reaction HOCl + Si(OH)3(GeH3) → HCl + Si(OH)3(OGeH3) in aqueous solution, un-ionized molecules at 1 M in pure water, without explicit solvation by ωB97M-V/SMD//B3LYP-D4 (remark: checked against only a few measurements) -> Gibbs energy of reaction at 25 °C -385.0 kJ/mol, electronic energy of reaction -392.3 kJ/mol
pristine α-Al2O3(1-102), ordered monolayer of the sulfonic acid C10H5F17O3S (R-SO3H → RSO3* + H*, R = 1H,1H,2H,2H-perfluorodecyl, H* on a surface anion), Γ = 2.74 molecules nm⁻², 2/cell by r2SCAN+rVV10 on rev-vdW-DF2 geometries (remark: not checked against measurements) -> reaction energy per molecule (from the uncoated surface and the gas, negative if favourable) -4.47 eV
bulk diffusion of O in Mo by rev-vdW-DF2 (remark: the same calculation in r2SCAN missed its lab check) -> energy of the substitutional O above the most stable state of O there 0.27 eV, energy of the interstitial O above the most stable state of O there 0.00 eV
Ni growth on Ni(111) by thermal ALD with alternating pulses of Ni(acac)2 and HCOOH, doses: 10 Pa for 2 s then 100 Pa for 10 s, with 5 s purges, acac: acetylacetonate by a mean-field microkinetic model on rev-vdW-DF2 (worse than guessing on published processes) (remark: this model missed its lab check; may miss an oxide, with no Hubbard U; the model has no sink for the precursor's carbon, so any that stays limits growth; self-limited growth) -> net Ni growth per cycle (400 °C) 2.2 atoms/nm²